Calculated properties

clean Co(0001), ordered monolayer of the sulfonic acid C8H18O3S (R-SO3H → RSO3* + ½ H2, R = octyl), 4.76 molecules per nm², 1 per cell; r2SCAN+rVV10 on rev-vdW-DF2 geometries (remark: not checked against measurements; uncertain by about 0.2 μB); m$_{spin}$(coated FM slab) − m$_{spin}$(uncoated FM slab) 0.3 μB per molecule